Crystal & Space group & Case & Functional & Result & experiment \\
\hline
GaGeKS₄ & Ama2 & - & r²SCAN & net magnetic moment 0.00 μB/atom & - \\
RaBaTi2Se6 & P3m1 & - & HSEsol & net magnetic moment 0.00 μB/atom & - \\
As₂K₂Ni & Cmcm & spin polarization neglected & r²SCAN & formation energy -0.37 eV/atom & - \\
Al₄C₉Nb₄Zr₂ & R3̄m & - & r²SCAN & volume 11.6 Å³/atom & - \\
Cu2ZnSiSe4 & Pc & - & r²SCAN & density 5.27 g/cm³; cohesive energy 3.50 eV/atom & Cu2ZnSiSe4 (orthorhombic, Pmn21): density = 5.25 g/cm³ (calculated from lattice parameters) \\
AsSbTe₃ & R3c & - & r2SCAN+rVV10 & exfoliation energy 16.9 meV/Å² & - \\
Ag₂FeO₄ & Fd3̄m & - & r²SCAN & formation energy -0.63 eV/atom & - \\
Hf₂MnO₆Sr & R3 & - & r2SCAN+U & calculated band gap 3.94 eV & - \\
B₂IrNb₂ & Pnnm & - & PBE & net magnetic moment 0.00 μB/atom & - \\
K2CuAs & Cmcm & - & r²SCAN & formation energy -0.46 eV/atom & - \\
FeB-type BTi & - & - & r²SCAN & shear modulus 202 GPa; Young's modulus 462 GPa & Young's modulus = 467 GPa \\
O₉Ti₇ & P6̄ & - & PBE & volume 9.5 Å³/atom & - \\